Simulation summary

BCl3 adsorbed on α-quartz SiO2(0001) with 9.7 geminal silanols per nm², coverage 0.70 per nm², intact by rev-vdW-DF2//r²SCAN+rVV10 (remark: the same calculation in r2SCAN+rVV10 missed its lab check) => adsorption energy (negative if bound) -0.57 eV
MeNH2 adsorbed on Si(100)-(2×1), with one Cl on each dimer atom, molecular adsorbate, areal density 0.85 nm⁻² by RPBE-D3//r²SCAN+rVV10 (remark: not checked against measurements) => adsorption energy (negative if bound) -0.15 eV